Computed values

r²SCAN predicts that Cs2Li3GaS4 [Ibam] has a principal EFG component Vzz at the Cs site of -3.40 ×10²¹ V/m², a (Vxx − Vyy)/Vzz at the Cs site of 0.51, a Cs NQCC (absolute value) of 0.282 MHz, a frequency of the uppermost Cs NQR line of 0.059 MHz, a principal EFG component Vzz at the Ga site of 1.52 ×10²¹ V/m² and a (Vxx − Vyy)/Vzz at the Ga site of 0.19.
r²SCAN predicts that Hf3CaN4 [P6_3/mmc] has an ε″ (interband, 3 eV) of 1.9 and an ε″ (interband, 5 eV) of 4.2.